Relaxed structures from a DFT study of interstitial O near the interface of amorphous HfO2 on amorphous In2O3

They can include metastable forms and reference structures, such as a clean host or a free molecule. Learned potentials proposed many of the starting structures, and made any amorphous part.

A periodic cell (Hf40In52O159, charge +2), relaxed in r2SCAN:
251
Lattice="11 0 0 0 11 0 0 0 26.2338" pbc="T T T"
Hf 7.717 8.159 0.191
O 5.833 9.507 0.243
Hf 5.569 5.506 0.282
O 9.525 7.191 0.27
O 10.952 4.598 0.387
In 1.792 5.694 0.513
O 3.873 6.462 0.502
In 9.817 0.256 0.65
O 1.035 0.868 0.566
O 7.706 0.916 0.75
O 2.683 3.7 0.989
O 2.76 9.698 1.113
In 4.294 8.318 1.334
In 5.694 0.383 1.371
In 0.718 2.933 1.396
O 3.748 1.306 1.582
O 6.464 7.222 1.59
O 8.657 9.394 1.63
O 9.865 2.028 1.914
In 10.723 8.347 1.853
In 7.881 2.901 2.013
O 1.485 7.225 2.033
O 5.563 4.64 2.072
In 2.085 0.183 2.436
O 6.063 2.051 2.64
In 4.17 3.111 2.665
O 0.925 4.737 2.894
O 0.18 10.187 3.034
O 8.153 4.73 3.161
O 5.581 10.213 3.212
O 1.302 1.971 3.3
O 4.279 7.483 3.348
In 7.467 9.278 3.279
In 6.261 6.086 3.429
In 10.098 5.396 3.581
In 2.343 6.451 3.723
O 9.998 7.497 3.701
In 10.236 1.513 3.956
O 8.203 2.034 4.082
O 3.468 4.559 4.137
O 7.088 7.677 4.439
O 2.649 10.592 4.486
In 6.296 0.992 4.57
O 4.297 2.054 4.639
In 1.559 3.619 4.623
In 4.217 9.079 4.781
O 10.374 3.5 4.904
O 7.872 10.473 4.93
In 0.755 9.603 4.992
O 2.223 8.069 5.187
In 8.085 3.786 5.266
O 6.274 5.127 5.384
O 1.264 5.622 5.517
In 8.868 7.614 5.554
O 10.695 0.508 5.702
O 9.154 5.59 5.697
In 4.72 3.753 5.824
In 3.181 0.906 6.105
O 5.076 10.723 6.106
O 6.638 2.5 6.198
O 1.823 2.6 6.423
O 10.32 8.913 6.446
O 4.57 7.938 6.589
In 8.974 10.608 6.651
In 10.742 4.859 6.841
In 2.597 6.751 6.886
O 7.547 7.945 7.15
In 5.947 6.373 7.179
O 4.102 5.217 7.266
In 0.321 1.646 7.546
O 4.172 2.368 7.497
O 1.861 10.928 7.577
O 9.825 3.175 7.733
In 5.708 9.404 7.779
In 6.022 1.484 7.902
O 1.478 5.031 8.102
O 7.401 10.852 8.072
O 10.108 0.151 8.408
O 1.537 7.726 8.377
In 0.39 9.416 8.508
In 2.926 3.667 8.561
O 7.139 5.2 8.635
O 9.788 5.979 8.562
O 4.725 10.952 8.961
In 8.153 7.268 9.061
O 5.894 7.74 9.057
O 1.52 2.155 9.397
In 2.711 0.338 9.531
In 9.034 4.054 9.475
In 0.638 6.229 9.549
O 9.604 8.829 9.608
O 6.425 2.373 9.728
In 8.634 10.875 9.979
In 5.973 4.392 10.193
O 3.876 4.268 10.302
O 1.398 9.963 10.368
O 9.332 1.941 10.612
O 10.873 4.531 10.61
O 6.692 9.992 10.841
In 5.588 0.774 10.869
In 0.312 2.555 11.139
In 5.634 8.047 11.101
O 3.537 7.413 11.207
O 7.925 7.382 11.154
O 3.609 1.036 11.303
O 7.906 4.35 11.305
O 0.55 7.108 11.412
O 5.756 5.929 11.64
In 9.742 8.303 11.719
In 2.015 8.643 11.852
O 9.075 10.3 11.998
In 3.758 5.497 12.094
In 8.287 2.62 12.444
O 6.808 1.171 12.472
O 1.869 4.366 12.614
In 10.977 5.491 12.743
In 7.581 5.994 12.721
O 1.082 1.55 12.807
In 3.18 2.225 12.906
O 10.258 3.589 13.006
O 4.588 3.703 13.121
O 5.875 8.591 13.152
In 7.167 10.233 13.175
O 9.455 6.843 13.345
O 0.265 8.979 13.273
O 3.192 9.113 13.503
In 10.233 10.74 13.654
O 9.315 1.543 14.036
O 1.873 3.878 14.029
O 3.965 6.174 14.149
O 4.613 0.87 14.187
O 7.275 3.417 14.225
Hf 0.16 2.537 14.554
O 6.692 5.967 14.581
O 8.824 9.321 14.593
O 0.724 6.222 14.664
Hf 4.575 8.138 14.722
O 3.252 1.154 14.802
In 2.155 10.287 14.811
Hf 5.476 4.23 14.86
Hf 10.456 7.861 15.121
O 7.009 0.298 15.162
O 0.476 0.461 15.194
Hf 2.474 5.598 15.549
Hf 7.998 2.137 15.663
O 9.77 3.515 15.713
O 1.237 8.634 15.702
O 6.283 8.432 15.785
O 3.591 3.912 15.903
O 3.87 9.76 16.037
Hf 4.989 0.579 16.214
O 9.201 6.439 16.203
O 5.938 2.577 16.296
O 3.436 7.196 16.376
O 1.048 2.454 16.48
Hf 7.159 6.789 16.475
Hf 8.113 9.993 16.489
O 9.216 0.734 16.607
O 5.744 5.305 16.736
O 10.01 9.126 16.822
Hf 9.427 4.678 17.289
Hf 0.177 0.837 17.404
O 1.769 5.085 17.367
Hf 2.296 8.5 17.434
O 8.088 3.169 17.513
O 6.294 10.694 17.475
O 3.702 1.169 17.649
Hf 2.628 3.154 17.646
O 7.808 8.309 17.787
O 1.511 10.396 17.823
Hf 6.302 3.948 18.05
O 0.697 7.472 18.15
O 7.696 5.577 18.26
O 4.435 3.46 18.556
O 10.653 4.434 18.777
Hf 9.944 8.592 18.817
O 8.531 10.329 18.789
O 1.522 1.7 18.904
O 10.114 1.562 19.032
Hf 6.601 9.652 19.134
O 3.19 9.064 19.207
Hf 2.97 0.169 19.365
Hf 1.232 5.824 19.39
O 5.844 7.831 19.386
O 2.165 3.898 19.638
O 3.162 6.302 19.551
O 9.095 7.168 19.899
O 4.994 10.71 19.906
Hf 0.262 2.928 20.144
O 6.165 4.456 20.104
Hf 7.17 6.392 20.218
O 10.532 9.895 20.234
Hf 8.972 0.583 20.409
Hf 4.116 3.665 20.532
Hf 4.051 7.672 20.527
O 7.229 1.791 20.573
O 0.535 7.414 20.656
O 3.692 1.699 20.763
O 7.226 10.237 21.037
O 0.305 4.9 21.181
O 1.943 10.762 21.195
O 9.601 2.474 21.338
O 8.452 5.125 21.297
Hf 5.653 0.77 21.533
O 5.495 6.631 21.512
Hf 0.869 9.103 21.721
Hf 7.474 3.477 21.827
Hf 9.927 6.523 21.841
O 1.114 2.459 21.985
O 3.219 4.728 21.978
O 7.815 7.591 21.971
O 5.393 2.838 22.149
O 2.809 8.065 22.054
O 9.348 0.113 22.358
O 10.03 8.52 22.628
O 4.27 10.922 22.715
Hf 2.486 1.056 22.814
Hf 8.066 9.551 22.87
Hf 1.341 4.436 23.022
O 6.482 4.771 23.201
O 0.66 6.446 23.212
Hf 10.243 1.768 23.289
Hf 6.517 6.796 23.371
O 6.799 0.324 23.494
O 8.237 2.784 23.521
Hf 4.464 4.394 23.61
O 6.174 8.829 23.623
O 0.829 0.588 23.826
O 2.997 2.827 23.801
O 1.175 9.038 23.806
O 9.212 6.285 23.885
O 10.776 3.639 23.996
O 4.594 6.425 23.992
Hf 2.646 7.313 24.01
O 2.511 5.23 24.51
Hf 5.04 10.307 24.521
Hf 10.482 7.877 24.674
O 8.591 9.017 24.78
O 3.148 0.433 24.856
O 3.539 8.913 24.93
O 9.358 1.108 25.022
Hf 7.434 1.768 25.092
In 9.388 4.723 25.275
O 6.925 6.556 25.404
O 4.971 3.878 25.509
Hf 1.775 10.104 25.537
O 5.483 1.14 25.559
O 1.284 7.391 25.594
In 3.522 2.256 25.862
O 7.822 3.614 26.177
O 10.875 9.521 26.22

A periodic cell (Hf40In52O159, charge +2), relaxed in r2SCAN:
251
Lattice="11 0 0 0 11 0 0 0 26.2338" pbc="T T T"
Hf 7.715 8.163 0.184
O 5.831 9.505 0.246
Hf 5.588 5.496 0.285
O 9.522 7.186 0.259
O 10.956 4.601 0.392
In 1.8 5.694 0.501
O 3.887 6.45 0.5
In 9.816 0.261 0.642
O 1.038 0.866 0.57
O 7.707 0.921 0.746
O 2.687 3.699 0.989
O 2.76 9.695 1.115
In 4.292 8.312 1.324
In 5.699 0.38 1.374
In 0.724 2.934 1.398
O 3.752 1.303 1.586
O 6.483 7.215 1.59
O 8.662 9.394 1.624
O 9.873 2.026 1.912
In 10.727 8.346 1.85
In 7.89 2.9 2.011
O 1.489 7.22 2.029
O 5.576 4.634 2.075
In 2.092 0.18 2.44
O 6.073 2.049 2.64
In 4.179 3.106 2.666
O 0.939 4.734 2.898
O 0.191 10.181 3.041
O 8.168 4.729 3.16
O 5.598 10.212 3.218
O 1.31 1.968 3.302
O 4.289 7.481 3.34
In 7.482 9.27 3.279
In 6.276 6.085 3.426
In 10.113 5.397 3.58
In 2.356 6.444 3.715
O 9.994 7.496 3.695
In 10.248 1.504 3.956
O 8.217 2.03 4.075
O 3.479 4.554 4.136
O 7.09 7.677 4.45
O 2.664 10.588 4.493
In 6.314 0.987 4.566
O 4.311 2.048 4.639
In 1.571 3.612 4.627
In 4.234 9.075 4.777
O 10.386 3.496 4.903
O 7.898 10.471 4.922
In 0.772 9.595 4.995
O 2.24 8.06 5.182
In 8.103 3.785 5.257
O 6.288 5.126 5.375
O 1.278 5.616 5.518
In 8.876 7.611 5.56
O 10.722 0.505 5.704
O 9.17 5.588 5.701
In 4.739 3.75 5.815
In 3.204 0.898 6.115
O 5.099 10.723 6.108
O 6.662 2.501 6.188
O 1.847 2.597 6.432
O 10.338 8.902 6.446
O 4.584 7.943 6.592
In 9.002 10.6 6.643
In 10.76 4.857 6.84
In 2.611 6.747 6.882
In 5.959 6.38 7.161
O 7.558 7.946 7.162
O 4.115 5.219 7.253
O 4.206 2.369 7.487
In 0.356 1.629 7.557
O 1.893 10.919 7.6
O 9.861 3.162 7.729
In 5.727 9.411 7.779
In 6.053 1.483 7.891
O 1.492 5.022 8.109
O 7.429 10.851 8.056
O 10.139 0.131 8.405
O 1.549 7.714 8.375
In 2.95 3.66 8.542
In 0.417 9.406 8.533
O 7.141 5.232 8.605
O 9.803 5.971 8.576
O 4.758 10.971 8.97
In 8.153 7.257 9.078
O 5.899 7.774 9.081
O 1.573 2.136 9.404
In 9.084 4.044 9.462
In 2.748 0.311 9.568
In 0.659 6.223 9.559
O 9.614 8.816 9.625
O 6.493 2.383 9.705
In 8.661 10.859 9.958
In 6.013 4.406 10.171
O 3.922 4.236 10.278
O 1.441 9.926 10.396
O 9.425 1.921 10.586
O 10.912 4.512 10.618
In 5.626 0.836 10.87
O 6.738 10.067 10.859
In 5.626 8.056 11.116
In 0.41 2.557 11.151
O 7.946 4.351 11.244
O 3.53 7.363 11.218
O 7.885 7.399 11.177
O 3.648 1.006 11.355
O 0.522 7.094 11.42
O 5.75 5.912 11.65
In 9.711 8.301 11.743
In 2.018 8.59 11.904
O 9.098 10.344 11.995
In 3.75 5.421 12.075
In 8.385 2.598 12.342
O 6.777 1.295 12.542
O 1.844 4.325 12.613
In 10.947 5.485 12.741
O 1.085 1.49 12.828
In 7.526 6 12.775
In 3.236 2.124 13.032
O 10.271 3.57 13.032
O 5.837 8.717 13.125
O 4.597 3.649 13.162
In 7.192 10.302 13.161
O 0.226 8.947 13.262
O 9.401 6.817 13.359
O 3.183 8.961 13.585
In 10.272 10.762 13.635
O 7.288 3.967 13.858
O 1.865 3.846 14.026
O 9.251 1.565 14.055
O 3.886 6.069 14.146
O 3.666 0.914 14.625
Hf 0.196 2.508 14.565
O 6.345 6.333 14.563
O 8.825 9.369 14.573
O 0.676 6.235 14.655
Hf 4.685 8.03 14.718
In 2.27 10.333 14.821
Hf 5.348 4.397 14.914
O 6.929 0.313 15.141
Hf 10.448 7.905 15.124
O 0.484 0.439 15.19
O 7.553 4.21 15.286
Hf 2.391 5.613 15.554
Hf 8.008 2.095 15.718
O 1.22 8.699 15.695
O 9.89 3.37 15.845
O 6.362 8.538 15.816
O 3.562 3.949 15.923
O 3.895 9.694 16.114
Hf 4.947 0.59 16.222
O 5.884 2.56 16.172
O 9.192 6.447 16.202
O 1.164 2.383 16.443
O 3.406 7.164 16.353
Hf 7.161 6.8 16.485
Hf 8.045 9.951 16.481
O 9.159 0.728 16.627
O 5.664 5.392 16.817
O 9.961 9.123 16.823
Hf 9.393 4.653 17.272
Hf 0.178 0.848 17.402
O 1.706 5.061 17.367
Hf 2.325 8.532 17.396
O 6.295 10.738 17.505
O 3.688 1.149 17.642
O 8.052 3.122 17.574
Hf 2.614 3.167 17.665
O 7.777 8.292 17.818
O 1.479 10.405 17.848
Hf 6.278 3.962 18.037
O 0.707 7.489 18.125
O 7.688 5.567 18.248
O 4.435 3.411 18.558
O 10.608 4.446 18.777
Hf 9.954 8.596 18.824
O 8.522 10.314 18.803
O 1.51 1.716 18.902
O 10.109 1.563 19.029
Hf 6.583 9.667 19.145
O 3.167 9.066 19.212
Hf 2.948 0.168 19.383
Hf 1.206 5.84 19.37
O 5.816 7.847 19.393
O 3.144 6.294 19.541
O 2.149 3.911 19.639
O 9.089 7.171 19.895
O 4.97 10.72 19.916
Hf 0.241 2.944 20.142
O 6.146 4.467 20.08
Hf 7.157 6.406 20.199
O 10.527 9.906 20.241
Hf 8.959 0.589 20.405
Hf 4.105 3.675 20.531
Hf 4.03 7.665 20.518
O 7.217 1.797 20.582
O 0.515 7.431 20.635
O 3.67 1.709 20.773
O 7.205 10.252 21.046
O 0.287 4.915 21.176
O 1.931 10.772 21.202
O 9.586 2.489 21.332
O 8.427 5.142 21.294
Hf 5.638 0.782 21.534
O 5.485 6.625 21.501
Hf 0.859 9.109 21.719
Hf 7.462 3.487 21.826
Hf 9.911 6.533 21.834
O 1.097 2.473 21.985
O 3.205 4.735 21.977
O 7.801 7.608 21.962
O 2.795 8.072 22.048
O 5.379 2.855 22.141
O 9.337 0.125 22.356
O 10.021 8.529 22.625
O 4.259 10.934 22.721
Hf 2.475 1.069 22.819
Hf 8.058 9.561 22.87
Hf 1.327 4.45 23.016
O 6.471 4.776 23.207
O 0.656 6.463 23.201
Hf 10.233 1.783 23.284
Hf 6.503 6.803 23.357
O 6.79 0.333 23.501
O 8.225 2.789 23.515
Hf 4.452 4.405 23.609
O 6.169 8.837 23.626
O 0.817 0.604 23.828
O 2.99 2.835 23.803
O 1.169 9.051 23.805
O 9.208 6.295 23.878
O 10.762 3.657 23.994
O 4.579 6.438 23.973
Hf 2.638 7.324 24.002
O 2.499 5.239 24.509
Hf 5.035 10.315 24.522
Hf 10.478 7.887 24.668
O 8.592 9.03 24.779
O 3.141 0.439 24.859
O 3.535 8.918 24.93
O 9.353 1.125 25.021
Hf 7.427 1.779 25.09
In 9.387 4.745 25.286
O 6.915 6.567 25.392
O 4.969 3.882 25.504
Hf 1.773 10.108 25.541
O 5.479 1.143 25.566
O 1.28 7.397 25.591
In 3.522 2.258 25.864
O 7.814 3.633 26.179
O 10.872 9.523 26.221

A periodic cell (Hf40In52O159), relaxed in r2SCAN:
251
Lattice="11 0 0 0 11 0 0 0 26.2338" pbc="T T T"
Hf 7.719 8.142 0.193
Hf 5.554 5.502 0.276
O 9.525 7.177 0.276
O 5.832 9.491 0.252
O 10.942 4.581 0.386
In 1.782 5.681 0.537
O 3.861 6.46 0.51
O 1.037 0.852 0.564
In 9.82 0.234 0.655
O 7.708 0.889 0.755
O 2.681 3.683 0.979
O 2.768 9.69 1.112
In 5.695 0.367 1.381
In 0.717 2.916 1.391
In 4.299 8.306 1.369
O 3.749 1.293 1.584
O 6.456 7.206 1.592
O 8.651 9.376 1.637
O 9.863 2.006 1.914
In 10.722 8.334 1.862
In 7.88 2.884 2.023
O 1.496 7.231 2.042
O 5.558 4.626 2.061
In 2.087 0.168 2.44
O 6.065 2.033 2.647
In 4.172 3.095 2.667
O 0.94 4.739 2.867
O 0.178 10.179 3.035
O 8.156 4.713 3.13
O 5.573 10.197 3.217
O 1.308 1.962 3.285
In 7.46 9.264 3.291
In 6.323 6.035 3.428
O 4.273 7.489 3.373
In 10.097 5.371 3.561
In 2.349 6.454 3.738
O 9.993 7.477 3.69
In 10.236 1.497 3.955
O 8.198 2.03 4.098
O 3.473 4.548 4.121
O 7.101 7.649 4.434
O 2.639 10.595 4.496
In 6.287 0.983 4.599
O 4.298 2.044 4.641
In 1.563 3.615 4.61
O 10.389 3.487 4.842
In 4.209 9.079 4.816
O 7.86 10.47 4.93
In 0.747 9.61 5.01
O 2.214 8.074 5.206
In 8.126 3.734 5.346
O 6.311 5.098 5.391
O 1.273 5.619 5.498
O 9.171 5.564 5.636
In 8.878 7.585 5.567
O 10.669 0.491 5.699
In 4.734 3.748 5.819
In 3.166 0.905 6.132
O 5.05 10.716 6.128
O 6.637 2.465 6.234
O 1.793 2.584 6.4
O 10.312 8.904 6.438
O 4.559 7.961 6.63
In 8.942 10.572 6.671
In 10.752 4.891 6.833
In 2.586 6.762 6.913
O 7.548 7.943 7.138
O 4.101 5.241 7.197
In 5.946 6.386 7.188
In 0.282 1.648 7.539
O 4.158 2.378 7.479
O 9.735 3.179 7.589
O 1.841 10.945 7.608
In 5.653 9.421 7.862
In 5.988 1.483 7.966
O 1.48 5.043 8.091
O 7.362 10.835 8.08
O 10.072 0.148 8.4
O 9.813 6.073 8.411
O 1.532 7.732 8.406
In 0.39 9.429 8.545
In 2.922 3.677 8.56
O 7.181 5.189 8.604
O 4.669 10.99 9.018
In 8.185 7.282 9.053
O 5.925 7.727 9.074
O 1.464 2.208 9.349
In 8.949 3.998 9.385
In 2.665 0.417 9.601
In 0.594 6.207 9.558
O 9.612 8.839 9.627
O 6.436 2.353 9.77
In 8.582 10.904 10.012
O 4.02 4.397 10.105
In 6.037 4.416 10.215
O 1.392 9.988 10.398
O 10.629 4.58 10.473
O 9.34 1.944 10.569
O 6.625 10.037 10.846
In 5.495 0.841 11.008
In 0.32 2.737 11.127
In 5.682 8.046 11.146
O 7.944 7.376 11.153
O 3.589 7.462 11.192
O 3.517 1.26 11.34
O 7.889 4.336 11.29
O 0.594 7.09 11.42
O 5.776 5.939 11.694
In 9.774 8.263 11.744
In 2.033 8.629 11.844
O 1.915 4.321 11.863
In 3.716 5.482 11.968
O 9.068 10.264 11.997
In 8.329 2.635 12.431
O 6.888 1.162 12.46
In 7.672 5.952 12.719
O 0.883 1.506 12.79
In 0.244 5.41 12.816
In 2.871 2.56 12.914
O 10.235 3.622 12.978
O 4.566 3.721 13.093
O 5.894 8.622 13.193
O 0.275 9.035 13.246
In 7.217 10.242 13.215
O 9.552 6.794 13.334
In 10.405 10.916 13.435
O 3.178 9.086 13.515
O 9.255 1.537 14.05
O 3.978 6.113 14.137
O 4.692 0.801 14.161
O 7.241 3.45 14.195
O 1.606 3.848 14.386
O 3.314 1.177 14.581
O 6.747 6.002 14.571
O 0.816 6.379 14.629
O 8.844 9.315 14.632
Hf 0.117 2.591 14.658
Hf 4.55 8.101 14.711
Hf 5.452 4.277 14.801
In 2.181 10.352 14.78
Hf 10.472 7.933 15.081
O 7.002 0.306 15.17
O 0.486 0.485 15.21
Hf 2.453 5.493 15.508
Hf 7.965 2.176 15.641
O 9.691 3.597 15.697
O 1.214 8.735 15.706
O 6.211 8.42 15.837
O 3.65 3.865 15.938
O 3.842 9.775 16.038
Hf 4.993 0.579 16.174
O 9.256 6.508 16.236
O 5.939 2.583 16.291
O 3.395 7.178 16.336
Hf 7.171 6.817 16.442
Hf 8.142 10.043 16.48
O 9.171 0.804 16.634
O 0.895 2.412 16.663
O 5.74 5.347 16.708
O 10.081 9.32 16.9
Hf 9.414 4.717 17.305
Hf 0.113 0.726 17.432
O 1.761 5.053 17.359
Hf 2.3 8.494 17.384
O 8.068 3.209 17.522
O 6.291 10.699 17.466
O 3.655 1.163 17.599
Hf 2.607 3.094 17.624
O 7.861 8.343 17.766
O 1.549 10.372 17.876
Hf 6.264 3.968 18.002
O 0.695 7.459 18.138
O 7.678 5.609 18.248
O 4.426 3.42 18.561
O 10.633 4.436 18.801
Hf 9.95 8.592 18.807
O 8.513 10.348 18.829
O 1.515 1.629 18.989
O 10.094 1.543 19.061
Hf 6.6 9.653 19.113
O 3.214 9.012 19.194
Hf 2.956 0.139 19.341
Hf 1.239 5.798 19.358
O 5.864 7.82 19.387
O 2.15 3.863 19.623
O 3.186 6.226 19.582
O 9.099 7.152 19.9
O 4.995 10.722 19.882
Hf 0.262 2.901 20.132
O 6.164 4.447 20.088
Hf 7.174 6.377 20.203
O 10.537 9.874 20.242
Hf 8.959 0.578 20.431
Hf 4.107 3.658 20.516
Hf 4.052 7.64 20.512
O 7.228 1.776 20.598
O 0.548 7.389 20.652
O 3.694 1.686 20.782
O 7.195 10.221 21.056
O 0.314 4.885 21.19
O 1.968 10.717 21.209
O 8.45 5.114 21.302
O 9.599 2.467 21.358
Hf 5.633 0.762 21.513
O 5.503 6.613 21.517
Hf 0.877 9.073 21.716
Hf 7.474 3.465 21.831
Hf 9.934 6.505 21.826
O 1.108 2.436 21.994
O 3.212 4.706 21.984
O 7.819 7.583 21.976
O 5.393 2.836 22.149
O 2.821 8.029 22.056
O 9.347 0.093 22.376
O 10.036 8.5 22.629
O 4.284 10.905 22.722
Hf 2.491 1.034 22.803
Hf 8.06 9.533 22.87
Hf 1.341 4.42 23.016
O 6.49 4.752 23.215
O 0.66 6.431 23.217
Hf 10.252 1.752 23.29
Hf 6.524 6.776 23.365
O 6.81 0.297 23.528
O 8.237 2.769 23.53
Hf 4.466 4.372 23.603
O 6.176 8.805 23.642
O 0.836 0.565 23.826
O 3.006 2.803 23.802
O 1.179 9.013 23.809
O 9.213 6.264 23.885
O 10.781 3.619 24.004
O 4.601 6.402 24.003
Hf 2.65 7.289 24.013
O 2.511 5.21 24.51
Hf 5.047 10.291 24.53
Hf 10.484 7.852 24.671
O 8.596 8.997 24.784
O 3.153 0.413 24.857
O 3.54 8.896 24.927
O 9.371 1.097 25.032
Hf 7.44 1.739 25.094
In 9.379 4.693 25.267
O 6.927 6.538 25.407
O 4.968 3.867 25.509
Hf 1.78 10.085 25.532
O 5.482 1.128 25.571
O 1.282 7.365 25.598
In 3.524 2.24 25.86
O 7.825 3.586 26.18
O 10.88 9.503 26.224

A periodic cell (Hf40In52O159), relaxed in r2SCAN:
251
Lattice="11 0 0 0 11 0 0 0 26.2338" pbc="T T T"
Hf 7.716 8.155 0.186
Hf 5.627 5.462 0.302
O 9.522 7.174 0.262
O 5.831 9.489 0.264
O 10.96 4.594 0.401
In 1.817 5.684 0.489
O 3.923 6.425 0.504
In 9.815 0.246 0.65
O 1.036 0.847 0.579
O 7.701 0.914 0.757
O 2.688 3.687 0.987
O 2.776 9.675 1.119
In 5.693 0.361 1.395
In 0.725 2.923 1.408
In 4.303 8.283 1.351
O 3.745 1.288 1.594
O 6.511 7.185 1.607
O 8.661 9.387 1.625
O 9.869 2.013 1.917
In 10.732 8.32 1.855
In 7.881 2.881 2.035
O 1.507 7.201 2.025
O 5.581 4.602 2.092
In 2.093 0.155 2.448
O 6.069 2.019 2.661
In 4.177 3.079 2.68
O 0.947 4.712 2.895
O 0.2 10.146 3.04
O 8.166 4.701 3.159
O 5.589 10.174 3.216
O 1.31 1.945 3.296
In 7.474 9.232 3.275
In 6.308 6.037 3.448
O 4.294 7.455 3.357
In 10.111 5.359 3.577
In 2.357 6.42 3.722
O 9.975 7.461 3.675
In 10.243 1.482 3.957
O 8.21 2.009 4.093
O 3.481 4.526 4.131
O 7.086 7.65 4.456
O 2.667 10.562 4.488
In 6.304 0.951 4.596
O 4.306 2.017 4.642
In 1.574 3.586 4.631
In 4.239 9.043 4.812
O 10.393 3.466 4.869
O 7.894 10.447 4.901
In 0.78 9.588 5.013
O 2.239 8.037 5.188
In 8.124 3.732 5.319
O 6.315 5.083 5.396
O 1.275 5.594 5.503
In 8.874 7.569 5.565
O 10.694 0.465 5.691
O 9.184 5.551 5.66
In 4.749 3.717 5.818
In 3.197 0.863 6.129
O 5.082 10.679 6.117
O 6.656 2.452 6.216
O 1.82 2.54 6.412
O 10.328 8.871 6.427
O 4.582 7.927 6.63
In 8.963 10.561 6.645
In 10.763 4.842 6.839
In 2.611 6.715 6.891
O 4.11 5.199 7.197
In 5.949 6.339 7.21
O 7.561 7.906 7.157
O 4.191 2.34 7.468
In 0.319 1.59 7.551
O 9.789 3.122 7.624
O 1.86 10.861 7.563
In 6.026 1.46 7.943
In 5.716 9.37 7.86
O 7.383 10.814 8.035
O 1.501 4.973 8.086
O 10.093 0.089 8.382
O 1.552 7.671 8.378
O 9.833 5.993 8.466
In 0.374 9.344 8.492
In 2.937 3.603 8.561
O 7.199 5.131 8.6
O 4.684 10.964 8.981
In 8.184 7.208 9.065
O 5.924 7.659 9.083
O 1.522 2.092 9.359
In 9.032 3.961 9.405
In 2.676 0.254 9.574
In 0.652 6.15 9.557
O 9.608 8.778 9.61
O 6.444 2.272 9.781
In 8.646 10.822 10.005
O 4.045 4.354 10.088
In 6.065 4.341 10.208
O 1.314 9.912 10.351
O 10.739 4.49 10.494
O 9.402 1.844 10.595
O 6.75 9.926 10.71
In 5.567 0.653 10.924
In 0.416 2.63 11.171
O 7.977 7.28 11.171
O 3.637 7.424 11.247
In 5.74 7.978 11.169
O 3.494 1.437 11.32
O 7.938 4.249 11.252
O 0.652 7.051 11.4
O 5.818 5.856 11.715
In 9.806 8.212 11.703
O 3.659 10.941 11.713
In 2.087 8.65 11.837
O 1.986 4.22 11.929
In 3.746 5.417 11.961
O 9.063 10.209 12.052
In 8.326 2.526 12.387
O 6.793 1.1 12.492
In 0.292 5.325 12.744
In 7.732 5.816 12.73
O 0.946 1.431 12.865
O 10.259 3.548 12.962
O 4.598 3.699 13.124
In 2.917 2.516 13.202
O 5.867 8.679 13.187
O 0.256 8.971 13.188
O 9.601 6.718 13.298
In 7.258 10.219 13.291
In 10.412 10.852 13.503
O 3.097 8.969 13.623
O 9.219 1.494 14.041
O 7.268 3.531 14.104
O 4.057 6.074 14.181
O 1.588 3.814 14.449
O 0.899 6.361 14.525
O 3.62 1.09 14.616
O 6.825 6.058 14.58
Hf 0.082 2.564 14.692
Hf 4.556 8.088 14.738
Hf 5.468 4.362 14.79
O 8.909 9.323 14.762
In 2.261 10.463 14.77
Hf 10.532 7.828 14.944
O 6.912 0.348 15.168
O 0.491 0.487 15.237
Hf 2.473 5.497 15.517
Hf 7.924 2.248 15.595
O 9.658 3.638 15.663
O 1.116 8.801 15.693
O 3.649 3.889 15.945
O 6.209 8.447 15.862
O 3.866 9.785 16.052
Hf 4.926 0.65 16.168
O 5.915 2.651 16.214
O 9.329 6.543 16.223
O 3.344 7.213 16.319
Hf 7.223 6.887 16.437
O 9.119 0.948 16.623
Hf 8.16 10.154 16.557
O 0.854 2.429 16.688
O 5.74 5.441 16.698
O 10.159 9.735 17.17
Hf 9.41 4.742 17.29
Hf 2.263 8.562 17.34
O 1.737 5.083 17.353
Hf 0.064 0.696 17.474
O 8.017 3.277 17.482
O 6.246 10.727 17.476
O 3.697 1.218 17.631
Hf 2.561 3.113 17.628
O 7.981 8.409 17.737
O 1.651 10.46 17.825
Hf 6.234 4.051 17.987
O 0.673 7.511 18.125
O 7.691 5.668 18.236
O 4.399 3.491 18.545
O 10.611 4.473 18.801
Hf 9.984 8.644 18.857
O 8.404 10.453 18.892
O 1.497 1.645 19.014
O 10.064 1.58 19.087
Hf 6.549 9.71 19.134
O 3.187 9.027 19.179
Hf 1.218 5.836 19.347
O 5.866 7.844 19.336
Hf 2.941 0.164 19.356
O 2.119 3.892 19.614
O 3.17 6.229 19.596
O 9.065 7.211 19.932
O 4.96 10.749 19.913
Hf 0.239 2.936 20.135
O 6.151 4.496 20.072
Hf 7.167 6.423 20.199
O 10.526 9.947 20.267
Hf 8.914 0.641 20.461
Hf 4.088 3.707 20.505
Hf 4.035 7.671 20.481
O 7.195 1.831 20.624
O 0.511 7.452 20.619
O 3.688 1.737 20.782
O 7.136 10.265 21.107
O 0.299 4.935 21.184
O 1.966 10.753 21.218
O 8.434 5.158 21.309
O 9.573 2.527 21.378
Hf 5.605 0.813 21.534
O 5.495 6.67 21.492
Hf 0.871 9.113 21.724
Hf 7.456 3.518 21.85
Hf 9.913 6.55 21.827
O 1.088 2.48 21.999
O 3.188 4.734 21.985
O 7.802 7.625 22.003
O 2.808 8.073 22.026
O 5.37 2.895 22.159
O 9.314 0.145 22.402
O 10.027 8.544 22.633
O 4.267 10.954 22.745
Hf 2.464 1.073 22.818
Hf 8.044 9.574 22.885
Hf 1.32 4.46 23.009
O 6.468 4.805 23.217
O 0.678 6.489 23.189
Hf 10.23 1.804 23.304
Hf 6.474 6.828 23.355
O 6.793 0.347 23.568
O 8.21 2.819 23.551
Hf 4.446 4.402 23.602
O 6.165 8.852 23.664
O 0.809 0.61 23.827
O 2.992 2.83 23.814
O 1.18 9.058 23.806
O 9.245 6.295 23.892
O 4.554 6.446 23.941
O 10.764 3.673 24.01
Hf 2.635 7.325 23.984
O 2.491 5.24 24.516
Hf 5.031 10.325 24.544
Hf 10.482 7.888 24.667
O 8.599 9.034 24.795
O 3.13 0.435 24.872
O 3.536 8.915 24.926
O 9.358 1.161 25.054
Hf 7.418 1.779 25.106
In 9.381 4.75 25.306
O 6.909 6.569 25.389
O 4.971 3.88 25.499
O 5.464 1.148 25.602
O 1.288 7.401 25.593
Hf 1.781 10.089 25.554
In 3.521 2.254 25.869
O 7.785 3.663 26.211
O 10.876 9.512 26.229
